Cu2GaS3 (#9) by DFT (r2SCAN) → theoretical band-gap energy 0.00 eV
double perovskite Ca2ScTaO6 by r2SCANh → ε_s 28.5